* SrSnZr<sub>2</sub>O<sub>6</sub> (R3): DFT-r2SCAN Voigt–Reuss–Hill shear modulus 35.29 GPa, VRH Young's modulus 91.70 GPa, elastic stiffness constant C<sub>11</sub> 186.2 GPa, elastic stiffness constant C<sub>12</sub> 92.93 GPa, elastic stiffness constant C<sub>13</sub> 47.20 GPa
* CaGeBr<sub>6</sub> (Fm-3m): DFT-PBEsol Voigt–Reuss–Hill shear modulus 6.29 GPa, VRH Young's modulus 17.30 GPa, elastic stiffness constant C<sub>11</sub> 55.10 GPa, elastic stiffness constant C<sub>12</sub> 6.85 GPa, elastic stiffness constant C<sub>44</sub> 1.33 GPa, Poisson's ratio (Voigt–Reuss–Hill average) 0.374
* Sn<sub>2</sub>Zn<sub>2</sub>SeTe<sub>3</sub> (R-3m): PET-OMAD-S (machine-learned potential) Voigt–Reuss–Hill shear modulus 20.43 GPa, VRH Young's modulus 54.41 GPa, elastic stiffness constant C<sub>11</sub> 72.38 GPa, elastic stiffness constant C<sub>12</sub> 41.01 GPa, elastic stiffness constant C<sub>13</sub> 43.70 GPa, elastic stiffness constant C<sub>33</sub> 86.49 GPa
* SrCu<sub>3</sub>O<sub>4</sub> (Cmmm): MACE-MPA-0 (machine-learned potential) Voigt–Reuss–Hill shear modulus 32.18 GPa, VRH Young's modulus 84.31 GPa, Poisson's ratio (Voigt–Reuss–Hill average) 0.310, longitudinal sound velocity v<sub>l</sub> (polycrystalline) 4.772 km s⁻¹, transverse wave speed c<sub>T</sub> in a polycrystalline solid 2.504 km s⁻¹, elastic-constant Debye temperature T<sub>D</sub> 347.2 K
* Ir<sub>2</sub>Co<sub>8</sub>NiRh (C2): PET-OMat-S (machine-learned potential) Voigt–Reuss–Hill shear modulus 96.16 GPa, VRH Young's modulus 240.3 GPa, Poisson's ratio (Voigt–Reuss–Hill average) 0.250, longitudinal sound velocity v<sub>l</sub> (polycrystalline) 4.936 km s⁻¹, transverse wave speed c<sub>T</sub> in a polycrystalline solid 2.852 km s⁻¹, elastic-constant Debye temperature T<sub>D</sub> 412.7 K
* La<sub>2</sub>Rh<sub>3</sub>Ag (R-3m): PET-MAD-S 1.6 (machine-learned potential) Voigt–Reuss–Hill shear modulus 23.83 GPa, VRH Young's modulus 66.87 GPa, elastic stiffness constant C<sub>11</sub> 170.6 GPa, elastic stiffness constant C<sub>12</sub> 74.71 GPa, elastic stiffness constant C<sub>13</sub> 103.2 GPa, elastic stiffness constant C<sub>33</sub> 134.5 GPa
* SrZnSi2O6 (R-3): MACE-MPA-0 (machine-learned potential) Voigt–Reuss–Hill shear modulus 59.69 GPa, VRH Young's modulus 154.4 GPa, elastic stiffness constant C<sub>11</sub> 302.8 GPa, elastic stiffness constant C<sub>12</sub> 111.6 GPa, elastic stiffness constant C<sub>13</sub> 28.80 GPa, elastic stiffness constant C<sub>33</sub> 215.8 GPa
* Ti2RuFeO6 (Cm): MACE-MPA-0 (machine-learned potential) (remark: doubtful: it relaxed to a cell whose proportions differ from the given one's by over 8%) Voigt–Reuss–Hill shear modulus 20.97 GPa, VRH Young's modulus 59.02 GPa, Poisson's ratio (Voigt–Reuss–Hill average) 0.407, longitudinal sound velocity v<sub>l</sub> (polycrystalline) 5.849 km s⁻¹, transverse wave speed c<sub>T</sub> in a polycrystalline solid 2.317 km s⁻¹, elastic-constant Debye temperature T<sub>D</sub> 318.2 K
* Sc<sub>3</sub>As<sub>2</sub>Se (C2/m), ordered C2/m structure: MACE-MPA-0 (machine-learned potential) Voigt–Reuss–Hill shear modulus 56.47 GPa, VRH Young's modulus 135.9 GPa, highest zone-center phonon frequency of the computed cell 231.9 cm^-1, energy per atom referenced to the Immm atomic arrangement 0.821 meV per atom, Poisson's ratio (Voigt–Reuss–Hill average) 0.204, longitudinal sound velocity v<sub>l</sub> (polycrystalline) 5.572 km s⁻¹
* Cs₂USe₄ (cesium uranium selenide) (I4/mmm, tetragonal): SevenNet-0 (machine-learned potential) Voigt–Reuss–Hill shear modulus 6.12 GPa, VRH Young's modulus 16.86 GPa, elastic stiffness constant C<sub>11</sub> 60.75 GPa, elastic stiffness constant C<sub>12</sub> 10.37 GPa, elastic stiffness constant C<sub>13</sub> 10.63 GPa, elastic stiffness constant C<sub>33</sub> 31.35 GPa
* InAl<sub>4</sub>BAs<sub>6</sub> (P3m1): PET-MAD-S 1.6 (machine-learned potential) Voigt–Reuss–Hill shear modulus 38.48 GPa, VRH Young's modulus 97.57 GPa, elastic stiffness constant C<sub>11</sub> 121.1 GPa, elastic stiffness constant C<sub>12</sub> 43.53 GPa, elastic stiffness constant C<sub>13</sub> 37.32 GPa, elastic stiffness constant C<sub>33</sub> 154.0 GPa
* GaIn<sub>3</sub>AlN<sub>5</sub> (R3m), constrained to the ScIn<sub>3</sub>AlN<sub>5</sub> lattice: DFT-PBEsol Voigt–Reuss–Hill shear modulus 64.98 GPa, VRH Young's modulus 166.3 GPa, elastic stiffness constant C<sub>11</sub> 223.2 GPa, elastic stiffness constant C<sub>12</sub> 78.27 GPa, elastic stiffness constant C<sub>13</sub> 63.71 GPa, elastic stiffness constant C<sub>33</sub> 276.2 GPa
* Ba<sub>2</sub>ScO<sub>4</sub> (I4/mmm): SevenNet-l3i5 (machine-learned potential) Voigt–Reuss–Hill shear modulus 40.09 GPa, VRH Young's modulus 104.1 GPa, elastic stiffness constant C<sub>11</sub> 146.9 GPa, elastic stiffness constant C<sub>12</sub> 53.47 GPa, elastic stiffness constant C<sub>13</sub> 57.23 GPa, elastic stiffness constant C<sub>33</sub> 146.4 GPa
* Sc2Cu9Ga (P4/mmm), on the lattice of Sc2Co9Ga: MACE-MPA-0 (machine-learned potential) Voigt–Reuss–Hill shear modulus 46.77 GPa, VRH Young's modulus 129.6 GPa, elastic stiffness constant C<sub>11</sub> 219.9 GPa, elastic stiffness constant C<sub>12</sub> 169.0 GPa, elastic stiffness constant C<sub>13</sub> 174.8 GPa, elastic stiffness constant C<sub>33</sub> 224.3 GPa
* Ba<sub>2</sub>HfTaO<sub>6</sub> (P4/mmm): MACE-MPA-0 (machine-learned potential) Voigt–Reuss–Hill shear modulus 78.14 GPa, VRH Young's modulus 200.3 GPa, elastic stiffness constant C<sub>11</sub> 254.5 GPa, elastic stiffness constant C<sub>12</sub> 112.4 GPa, elastic stiffness constant C<sub>13</sub> 89.96 GPa, elastic stiffness constant C<sub>33</sub> 282.2 GPa
* Ni<sub>8</sub>Ag (I4/mmm): MACE-MPA-0 (machine-learned potential) Voigt–Reuss–Hill shear modulus 77.54 GPa, VRH Young's modulus 203.7 GPa, elastic stiffness constant C<sub>11</sub> 296.6 GPa, elastic stiffness constant C<sub>12</sub> 96.76 GPa, elastic stiffness constant C<sub>13</sub> 154.0 GPa, elastic stiffness constant C<sub>33</sub> 238.2 GPa
* Cr<sub>4</sub>Zn<sub>2</sub>CN (P-3m1): DFT-r2SCAN (remark: doubtful: the cells may be in different spin or electronic states, so their differences needn't come from the stated change) Voigt–Reuss–Hill shear modulus 120.6 GPa, VRH Young's modulus 298.7 GPa, elastic stiffness constant C<sub>11</sub> 350.2 GPa, elastic stiffness constant C<sub>12</sub> 68.34 GPa, elastic stiffness constant C<sub>13</sub> 139.3 GPa, elastic stiffness constant C<sub>33</sub> 324.3 GPa
* BiNbO<sub>4</sub> (P2/c): MACE-MPA-0 (machine-learned potential) Voigt–Reuss–Hill shear modulus 48.06 GPa, VRH Young's modulus 126.6 GPa, Poisson's ratio (Voigt–Reuss–Hill average) 0.317, longitudinal sound velocity v<sub>l</sub> (polycrystalline) 4.915 km s⁻¹, transverse wave speed c<sub>T</sub> in a polycrystalline solid 2.543 km s⁻¹, elastic-constant Debye temperature T<sub>D</sub> 354.9 K
* MgZr<sub>4</sub>Co<sub>5</sub> (P4/mmm): SevenNet-0 (machine-learned potential) Voigt–Reuss–Hill shear modulus 23.71 GPa, VRH Young's modulus 67.14 GPa, elastic stiffness constant C<sub>11</sub> 155.5 GPa, elastic stiffness constant C<sub>12</sub> 118.3 GPa, elastic stiffness constant C<sub>13</sub> 120.9 GPa, elastic stiffness constant C<sub>33</sub> 164.5 GPa
* GdSbO<sub>4</sub> (I4<sub>1</sub>/a): DFT-r2SCAN (remark: doubtful: the cell is unstable against strain in DFT) Voigt–Reuss–Hill shear modulus 38.25 GPa, VRH Young's modulus 105.1 GPa, elastic stiffness constant C<sub>11</sub> 250.3 GPa, elastic stiffness constant C<sub>12</sub> 126.5 GPa, elastic stiffness constant C<sub>13</sub> 77.97 GPa, elastic stiffness constant C<sub>33</sub> 206.6 GPa
* ordered Hg<sub>0.75</sub>Mg<sub>0.25</sub>Te (R3m): DFT-r2SCAN Voigt–Reuss–Hill shear modulus 13.58 GPa, VRH Young's modulus 36.54 GPa, elastic stiffness constant C<sub>11</sub> 62.35 GPa, elastic stiffness constant C<sub>12</sub> 30.97 GPa, elastic stiffness constant C<sub>13</sub> 25.75 GPa, elastic stiffness constant C<sub>33</sub> 64.04 GPa
* Ta<sub>6</sub>IrRh (Pm-3): MACE-MPA-0 (machine-learned potential) Voigt–Reuss–Hill shear modulus 91.61 GPa, VRH Young's modulus 249.6 GPa, elastic stiffness constant C<sub>11</sub> 460.0 GPa, elastic stiffness constant C<sub>12</sub> 223.4 GPa, elastic stiffness constant C<sub>44</sub> 77.13 GPa, Poisson's ratio (Voigt–Reuss–Hill average) 0.362
* Co<sub>2</sub>NiPd (P2<sub>1</sub>/m): EAM (force field) Voigt–Reuss–Hill shear modulus 56.33 GPa, VRH Young's modulus 151.7 GPa, Poisson's ratio (Voigt–Reuss–Hill average) 0.347, longitudinal sound velocity v<sub>l</sub> (polycrystalline) 4.997 km s⁻¹, transverse wave speed c<sub>T</sub> in a polycrystalline solid 2.419 km s⁻¹, elastic-constant Debye temperature T<sub>D</sub> 351.5 K
* Cd5Zn2Se7 (R3m): Stillinger-Weber (force field) Voigt–Reuss–Hill shear modulus 30.17 GPa, VRH Young's modulus 76.99 GPa, elastic stiffness constant C<sub>11</sub> 106.4 GPa, elastic stiffness constant C<sub>12</sub> 38.84 GPa, elastic stiffness constant C<sub>13</sub> 32.37 GPa, elastic stiffness constant C<sub>33</sub> 96.73 GPa
* ordered Sn<sub>0.5</sub>Ge<sub>0.5</sub>O<sub>2</sub> (I-4m2): DFT-PBEsol Voigt–Reuss–Hill shear modulus 62.85 GPa, VRH Young's modulus 167.2 GPa, elastic stiffness constant C<sub>11</sub> 291.5 GPa, elastic stiffness constant C<sub>12</sub> 83.46 GPa, elastic stiffness constant C<sub>13</sub> 124.4 GPa
* BaSbH (P1): SevenNet-0 (machine-learned potential) Voigt–Reuss–Hill shear modulus 10.78 GPa, VRH Young's modulus 28.59 GPa, Poisson's ratio (Voigt–Reuss–Hill average) 0.326, longitudinal sound velocity v<sub>l</sub> (polycrystalline) 2.930 km s⁻¹, transverse wave speed c<sub>T</sub> in a polycrystalline solid 1.488 km s⁻¹, elastic-constant Debye temperature T<sub>D</sub> 160.6 K
* YScAl<sub>2</sub>N<sub>4</sub> (R3m): SevenNet-l3i5 (machine-learned potential) Voigt–Reuss–Hill shear modulus 90.19 GPa, VRH Young's modulus 234.2 GPa, elastic stiffness constant C<sub>11</sub> 308.1 GPa, elastic stiffness constant C<sub>12</sub> 141.4 GPa, elastic stiffness constant C<sub>13</sub> 100.9 GPa, elastic stiffness constant C<sub>33</sub> 447.4 GPa
* Pt4Au2InGa (P4/mmm): PET-MAD-S 1.6 (machine-learned potential) Voigt–Reuss–Hill shear modulus 48.24 GPa, VRH Young's modulus 131.3 GPa, elastic stiffness constant C<sub>11</sub> 229.8 GPa, elastic stiffness constant C<sub>12</sub> 110.6 GPa, elastic stiffness constant C<sub>13</sub> 131.8 GPa, elastic stiffness constant C<sub>33</sub> 213.8 GPa
* Ti2MnFeNi2Al2 (P-4m2): MACE-MPA-0 (machine-learned potential) Voigt–Reuss–Hill shear modulus 79.12 GPa, VRH Young's modulus 201.5 GPa, elastic stiffness constant C<sub>11</sub> 267.1 GPa, elastic stiffness constant C<sub>12</sub> 68.88 GPa, elastic stiffness constant C<sub>13</sub> 109.5 GPa, elastic stiffness constant C<sub>33</sub> 223.0 GPa
* Li<sub>3</sub>AgF<sub>6</sub> (R3): SevenNet-0 (machine-learned potential) Voigt–Reuss–Hill shear modulus 15.77 GPa, VRH Young's modulus 42.82 GPa, elastic stiffness constant C<sub>11</sub> 77.40 GPa, elastic stiffness constant C<sub>12</sub> 42.15 GPa, elastic stiffness constant C<sub>13</sub> 35.44 GPa, elastic stiffness constant C<sub>33</sub> 72.68 GPa
* NbMo<sub>5</sub>W<sub>3</sub> (Imm2): PET-OMat-S (machine-learned potential) Voigt–Reuss–Hill shear modulus 115.7 GPa, VRH Young's modulus 301.6 GPa, Poisson's ratio (Voigt–Reuss–Hill average) 0.303, longitudinal sound velocity v<sub>l</sub> (polycrystalline) 5.649 km s⁻¹, transverse wave speed c<sub>T</sub> in a polycrystalline solid 3.003 km s⁻¹, elastic-constant Debye temperature T<sub>D</sub> 395.1 K
* In<sub>5</sub>GaAl<sub>2</sub>N<sub>4</sub>Sb<sub>4</sub> (Pm): PET-MAD-S 1.6 (machine-learned potential) Voigt–Reuss–Hill shear modulus 24.03 GPa, VRH Young's modulus 64.39 GPa, Poisson's ratio (Voigt–Reuss–Hill average) 0.340, longitudinal sound velocity v<sub>l</sub> (polycrystalline) 4.131 km s⁻¹, transverse wave speed c<sub>T</sub> in a polycrystalline solid 2.035 km s⁻¹, elastic-constant Debye temperature T<sub>D</sub> 242.1 K